Calculated properties

1. SiC [F-43m], recoiling C atom, bonded to 4 Si, 184-atom cell at 0 K, kicked along [0.17 -1 0.01], 48° from pointing at a bonded neighbour, on a line that passes 0.7 Å from the C atom 4.3 Å ahead, one trajectory after a recoil of 20.6 eV: r2SCAN molecular dynamics potential energy over the perfect crystal's (at 25.39 fs) 15.82 eV, potential energy over the perfect crystal's (at 35.58 fs) 17.88 eV, potential energy over the perfect crystal's (at 54.04 fs) 18.18 eV, potential energy over the perfect crystal's (at 81.94 fs) 16.38 eV, potential energy over the perfect crystal's (at 120.74 fs) 16.80 eV, potential energy over the perfect crystal's (at 180.21 fs) 16.47 eV
2. N4Si3, lattice N atom given an initial recoil energy, prototype: β-Si3N4, PKA site: on 3-fold axis, CN = 3 (Si), cell: 182 atoms, T = 0 K, PKA direction: [-0.17 -0.01 0.19 -1], angle to PKA→bonded neighbor vector: 70°, impact parameter b = 1.2 Å for N 3.8 Å ahead, E_PKA = 15.7 eV, one trajectory: RPBE on r2SCAN geometries (remark: not checked against measurements) potential energy over the perfect crystal's (at the trajectory's highest frame) 12.30 eV
3. N2OSi2, lattice O atom given an initial recoil energy, sinoite structure, c < b < a, PKA bonded to 2 Si, 200-atom supercell, 0 K, recoil away from a neighbor about 3° off their bond axis, 29° from the direction to a bonded neighbor, 99° from the c axis, impact parameter 0.5 Å with the N atom 2.7 Å ahead, single trajectory, PKA energy 20.6 eV: r2SCAN molecular dynamics potential energy over the perfect crystal's (at 2.85 fs) 5.43 eV, potential energy over the perfect crystal's (at 4.31 fs) 9.87 eV, potential energy over the perfect crystal's (at 5.92 fs) 9.30 eV, potential energy over the perfect crystal's (at 9.08 fs) 5.97 eV, potential energy over the perfect crystal's (at 12.65 fs) 8.68 eV, potential energy over the perfect crystal's (at 19.11 fs) 11.33 eV
4. Ge [Fd-3m], recoiling Ge atom, bonded to 4 Ge, 144-atom cell at 0 K, kicked along [-1 0.19 0], 47° from pointing at a bonded neighbour, on a line that passes 1.5 Å from the Ge atom 4.5 Å ahead, one trajectory after a recoil of 20.6 eV: HSE06 on r2SCAN geometries (remark: not checked against measurements) potential energy over the perfect crystal's (at the trajectory's highest frame) 18.20 eV